[DFT-PBEsol] Pt3PdCoNiGe6 in Pm: density of electronic states g(E) within roughly 0.4 eV on either side of the Fermi level = 0.235 states/eV per atom
[DFT (r2SCAN)] ScAlTe₃ in Imm2, 1:1 superlattice: heat of formation = -0.81 eV atom⁻¹
[DFT (r2SCAN)] Sc₃Ru₂Fe in Cmmm: V/N = 16.6 Å³/atom
[DFT-PBEsol] LaYOs₄ in Pmma, 2:2 superlattice: density of electronic states g(E) within roughly 0.4 eV on either side of the Fermi level = 1.040 states/eV per atom, Voigt–Reuss–Hill shear modulus = 27.12 GPa, isotropic Young's modulus in the Voigt–Reuss–Hill (VRH) scheme = 77.97 GPa, ν_VRH = 0.438, polycrystalline longitudinal sound velocity = 4.028 km/s, polycrystalline transverse sound velocity = 1.343 km/s